Computed values

Calculations on B2 HfRu (geometry optimized at the r²SCAN level) with LAK yield a Fermi velocity averaged over the Fermi surface of 8.26 ×10⁵ m/s. With LAK, we obtain for Nb₃Al₂N (P4₁32) (geometry optimized at the r²SCAN level) a Fermi velocity averaged over the Fermi surface of 2.65 ×10⁵ m/s. Calculations on YNiIn₂ (Cmcm) (structure optimized with r2SCAN, axes chosen so that b > c > a) with r2SCAN with spin–orbit coupling yield a Fermi velocity averaged over the Fermi surface of 5.39 ×10⁵ m/s. Calculations on Zr₅Sb₃Se (P6₃/mcm) (geometry optimized at the r²SCAN level) with DFT-PBEsol yield a Fermi velocity averaged over the Fermi surface of 3.53 ×10⁵ m/s. With DFT-PBEsol, we obtain for LiCu₂Si (Fm-3m) (geometry optimized at the r²SCAN level) a Fermi velocity averaged over the Fermi surface of 10.9 ×10⁵ m/s. With LAK, we obtain for BaNi₂Ge₂ (I4/mmm) (geometry optimized at the r²SCAN level) a Fermi velocity averaged over the Fermi surface of 5.91 ×10⁵ m/s. Calculations on MoPt (Pmma) (r2SCAN structure, axes b < a < c) with DFT-PBEsol yield a Fermi velocity averaged over the Fermi surface of 4.87 ×10⁵ m/s. With r2SCAN with spin–orbit coupling, we obtain for ZrCuGa (P63/mmc) (r2SCAN structure) (remark: the lattice has imaginary phonons at 295 K in one or more functionals) a Fermi velocity averaged over the Fermi surface of 4.43 ×10⁵ m/s. With DFT-PBEsol, we obtain for Pt₅AgP (P4/mmm) (geometry optimized at the r²SCAN level) (remark: the lattice has imaginary phonons at 295 K in one or more functionals) a Fermi velocity averaged over the Fermi surface of 5.18 ×10⁵ m/s. With DFT (r2SCAN), we obtain for Zr₅Te₄ (I4/m) (geometry optimized at the r²SCAN level) a Fermi velocity averaged over the Fermi surface of 3.18 ×10⁵ m/s. Calculations on RhHg₂ (P4/mmm) (geometry optimized at the r²SCAN level) with DFT-PBEsol yield a Fermi velocity averaged over the Fermi surface of 8.51 ×10⁵ m/s. With hybrid DFT (HSE06), we obtain for ThCr2Si2-type SrPd₂Sb₂ (geometry optimized at the r²SCAN level) a Fermi velocity averaged over the Fermi surface of 9.55 ×10⁵ m/s. With DFT-PBEsol, we obtain for Pt₅TlAs (P4/mmm) (geometry optimized at the r²SCAN level) a Fermi velocity averaged over the Fermi surface of 6.23 ×10⁵ m/s. With DFT (r2SCAN), we obtain for Sc₄Rh₇Ge₆ (Im-3m) (geometry optimized at the r²SCAN level) a Fermi velocity averaged over the Fermi surface of 3.56 ×10⁵ m/s. Calculations on ZrNiSi (Pnma) (r2SCAN structure, axes b < a < c) with LAK yield a Fermi velocity averaged over the Fermi surface of 2.85 ×10⁵ m/s. Calculations on L12 ScPt₃ (geometry optimized at the r²SCAN level) with hybrid DFT (HSE06) yield a Fermi velocity averaged over the Fermi surface of 5.91 ×10⁵ m/s.